Simulation summary

- model 2 of an O vacancy with added 2 H near the a-SiO$_{2}$/a-InGaZnO$_{4}$ interface, 5.7 Å into the amorphous SiO2 from interface 1: DFT-r2SCAN (remark: one site in one model; a metastable level in HSE06; the passivant doesn't stay bonded at the defect; the same calculation in HSE06 missed its lab check) transition level above valence band of amorphous InGaZnO4 (+2/0) 0.39 eV
- V_O with 2 N substituting for 2 adjacent O, near the amorphous Al$_{2}$O$_{3}$/amorphous InGaZnO$_{4}$ interface, 0.2 Å into the amorphous InGaZnO4 from interface 1: TASK (remark: one site in one model; a metastable level in HSE06; the defect moves or rebonds away from this site; includes a wider rearrangement of the stack; the same calculation in HSE06 missed its lab check) transition level above valence band of amorphous InGaZnO4 (+3/+2) 1.83 eV, transition level above valence band of amorphous InGaZnO4 (+2/+1) 1.87 eV
- an O vacancy with added 2 H near the interface of amorphous HfO2 on amorphous InGaZnO4, 6.3 Å into the amorphous InGaZnO4 from interface 1: HISS (remark: one site in one model; one charge is only metastable; the glass itself may hold the carrier; the passivant doesn't stay bonded at the defect; a nearby site is lower; a lower state of another sort isn't counted; includes a wider rearrangement of the stack; the same calculation in HSE06 missed its lab check) transition level above valence band of amorphous InGaZnO4 (+4/+3) 4.17 eV